First-principles data

Compound; Symmetry; Case; Functional; Result
BN; F-43m; interstitial Na, charge +1; HSE06 hybrid DFT; "d_Na–B (4 nearest B) 1.77 Å; stretching force constant between sodium and each of its 4 nearest boron atoms 18.2 eV/Å²; d_Na–N (6 nearest N) 1.90 Å; stretching force constant between sodium and each of its 6 nearest nitrogen atoms 15.5 eV/Å²"
zinc-blende BP; F-43m; interstitial Na, charge +1; DFT (PBEsol); "d_Na–B (4 nearest B) 2.08 Å; stretching force constant between sodium and each of its 4 nearest boron atoms 7.9 eV/Å²; d_Na–P (6 nearest P) 2.37 Å; stretching force constant between sodium and each of its 6 nearest phosphorus atoms 6.7 eV/Å²"